Q: What does r²SCAN give for diffusion of the interstitial C along the Σ3 (112)[1-10] symmetric tilt grain boundary in fluorite CoSi2 (remark: not checked against measurements; some host atoms leave their sites in the lowest form)?
A: The migration barrier (along [1-10]) is 1.12 eV and the migration barrier (along [11-1]) is 1.79 eV.

Task: estimate the PBEsol on r²SCAN geometries result for vacancy-mediated migration of Ir in AlRu (Pm3̄m, #221) (occupying the Al lattice site, associated with a missing Al atom) (remark: not checked against measurements; an upper bound; activation energies built on it missed their lab check).
Answer: migration barrier (in all three dimensions) 4.05 eV and top of the highest hop in which the guest moves (above the lowest guest-vacancy pair) 2.22 eV

Task: estimate the optB86b-vdW on r²SCAN geometries result for vacancy-mediated migration of Hf in WSi₂ (I4/mmm, #139) (occupying the W lattice site, associated with a missing W atom) (remark: not checked against measurements; an upper bound; activation energies built on it missed their lab check).
Answer: migration barrier (within the (001) plane) 6.49 eV, upper bound on the migration barrier (in all three dimensions) 9.20 eV and top of the highest hop in which the guest moves (above the lowest guest-vacancy pair) 4.81 eV

Q: What does PBEsol give for Zrᵢ diffusion in InP (path: the lowest for long-range travel, charge +4)?
A: The migration barrier is 2.31 eV.

Task: estimate the PBEsol result for diffusion of the interstitial B along the (101)[010] symmetric tilt grain boundary in θ-CuAl2 (remark: not checked against measurements; a lower structure of the clean boundary exists).
Answer: migration barrier (along [010]) 1.15 eV, migration barrier (along [-101]) 1.15 eV, migration barrier in the easiest direction minus the bulk's 0.88 eV and migration barrier in the easiest direction minus the bulk's, plus the segregation energy 0.50 eV

Task: estimate the optB86b-vdW on r²SCAN geometries result for Mgᵢ diffusion in VN (P6̄m2, #187) (remark: not checked against measurements).
Answer: migration barrier (along [001]) 1.48 eV, migration barrier (in all three dimensions) 1.57 eV and solution energy at the highest saddle (against bulk Mg) 11.54 eV

Q: What does r²SCAN give for Rh migration by the interstitial mechanism in Nb (Im-3m) (remark: not checked against measurements; activation energies built on it missed their lab check)?
A: The migration barrier (in all three dimensions) is 0.10 eV.

Q: What does r²SCAN give for vacancy-mediated migration of Na in Al₃Ru₂ (I4/mmm, #139) (occupying the Ru lattice site, associated with a missing Ru atom) (remark: not checked against measurements; an upper bound; activation energies built on it missed their lab check)?
A: The migration barrier (within the (001) plane) is 3.48 eV, the upper bound on the migration barrier (in all three dimensions) is 6.79 eV and the top of the highest hop in which the guest moves (above the lowest guest-vacancy pair) is 1.69 eV.

Task: estimate the RPBE result for diffusion of the interstitial O along the coincidence interface of tetragonal WSi2(110) with Ti-terminated TiN(111) (lattices matched 4:9 by surface cells, in-plane rotation 0.2°, TiN lattice strained to fit by 1.2% and 0.4%) (remark: the same calculation in r2SCAN missed its lab check; an idealized interface).
Answer: migration barrier (along [-111]) 1.55 eV, migration barrier (in the plane, perpendicular to [-111]) 1.55 eV, migration barrier in the easiest direction minus the bulk's 0.67 eV and migration barrier in the easiest direction minus the bulk's, plus the segregation energy -2.91 eV

Task: estimate the PBEsol on r²SCAN geometries result for Sn migration by the interstitial mechanism in TiTaN2 (I41/amd) (an ordered alloy) (remark: not checked against measurements).
Answer: migration barrier (along [100]) 1.68 eV, migration barrier (in all three dimensions) 1.91 eV, solution energy at the highest saddle (against bulk Sn) 15.01 eV, energy of the true interstitial above the lowest form, where it takes a host atom's site 0.38 eV and migration barrier as a true interstitial, never resting on a host atom's site 1.83 eV

Task: estimate the r²SCAN result for Mn migration by the interstitial mechanism in rhombohedral LaAlO3 (R-3c) (path: the lowest for long-range travel along one line, charge 0) (remark: not checked against measurements).
Answer: migration barrier 2.23 eV

Q: What does r²SCAN give for diffusion of the pair of substitutional Ru and a vacancy on Al sites along the Σ5 (210)[001] symmetric tilt grain boundary in L12 Al3Sc (remark: not checked against measurements)?
A: The migration barrier (along [001]) is 1.61 eV.

Task: estimate the optB86b-vdW on r²SCAN geometries result for vacancy-mediated migration of Ge in Ta₂N (P3̄1m, #162) (occupying the Ta lattice site, associated with a missing Ta atom) (remark: not checked against measurements; activation energies built on it missed their lab check).
Answer: migration barrier (along [001]) 3.78 eV, upper bound on the migration barrier (in all three dimensions) 3.83 eV and top of the highest hop in which the guest moves (above the lowest guest-vacancy pair) 3.78 eV

Task: estimate the RPBE on r²SCAN geometries result for vacancy-mediated migration of Ta in ZrB₂ (P6/mmm, #191) (occupying the Zr lattice site, associated with a missing Zr atom) (remark: not checked against measurements; activation energies built on it missed their lab check).
Answer: migration barrier (within the (001) plane) 6.74 eV, upper bound on the migration barrier (in all three dimensions) 8.01 eV and top of the highest hop in which the guest moves (above the lowest guest-vacancy pair) 6.74 eV

Task: estimate the r²SCAN result for Auᵢ diffusion in Ta₂C (P3̄m1, #164) (remark: not checked against measurements).
Answer: migration barrier (within the (001) plane) 3.66 eV, upper bound on the migration barrier (in all three dimensions) 4.70 eV and solution energy at the highest saddle (against bulk Au) 10.79 eV

Q: What does PBEsol give for Ta migration by the vacancy mechanism in Ni (Fm-3m) (path: the lowest for long-range travel, on Ni's site, paired with a vacancy of Ni)?
A: The migration barrier is 1.15 eV.

Task: estimate the optB86b-vdW on r²SCAN geometries result for Cdᵢ diffusion in RuSi (Pm3̄m, #221) (remark: not checked against measurements; sensitive to the numerical settings).
Answer: migration barrier (in all three dimensions) 2.68 eV and solution energy at the highest saddle (against bulk Cd) 10.22 eV

Task: estimate the r²SCAN result for Li migration by the interstitial mechanism in Hf (P63/mmc) (remark: not checked against measurements; activation energies built on it missed their lab check).
Answer: migration barrier (along [001]) 0.28 eV and migration barrier (in all three dimensions) 0.71 eV

Task: estimate the r²SCAN result for diffusion of the interstitial B along the Σ9 (221)[1-10] symmetric tilt grain boundary in CsCl-type NiAl (remark: not checked against measurements; some host atoms leave their sites in the lowest form).
Answer: migration barrier (along [1-10]) 0.79 eV, migration barrier (along [11-4]) 1.22 eV, migration barrier in the easiest direction minus the bulk's 0.54 eV and migration barrier in the easiest direction minus the bulk's, plus the segregation energy -1.43 eV

Q: What does optB86b-vdW on r²SCAN geometries give for vacancy-mediated migration of Zn in Al₃Ni₂ (P3̄m1, #164) (occupying the Al lattice site, associated with a missing Al atom) (remark: not checked against measurements; an upper bound; activation energies built on it missed their lab check)?
A: The migration barrier (within the (001) plane) is 0.63 eV, the upper bound on the migration barrier (in all three dimensions) is 0.97 eV and the top of the highest hop in which the guest moves (above the lowest guest-vacancy pair) is 0.51 eV.

Task: estimate the HSE06 result for v_O-mediated F_O diffusion in cubic Y₂O₃ (path: the lowest for long-range travel, charge +3) (remark: the pair may not be bound; not checked against measurements).
Answer: migration barrier 1.11 eV

Task: estimate the r²SCAN result for Kᵢ diffusion in Ta₄N₅ (I4/m, #87) (remark: not checked against measurements).
Answer: migration barrier (in all three dimensions) 5.33 eV and solution energy at the highest saddle (against bulk K) 9.52 eV

Q: What does PBEsol give for Ge migration by the vacancy mechanism in 3C-SiC (F-43m) (path: the lowest for long-range travel, on Si's site, paired with a vacancy of Si, charge -1) (remark: a change of spin could lower the barrier; not checked against measurements)?
A: The migration barrier is 3.49 eV.

Q: What does HSE06 give for Gaᵢ diffusion in wurtzite BeO (P6₃mc, #186) (path: the lowest for long-range travel within one plane, charge +3) (remark: not checked against measurements)?
A: The migration barrier is 2.17 eV, the migration volume (positive if pressure raises the barrier) is 2.3 Å³, the slope of the migration barrier with tensile biaxial strain in the (001) plane is -15 meV/%, the slope of the migration barrier with tensile strain under uniaxial stress along [100] (minimum over orientations) is -16 meV/% and the slope of the migration barrier with tensile strain under uniaxial stress along [100] (maximum over orientations) is 14 meV/%.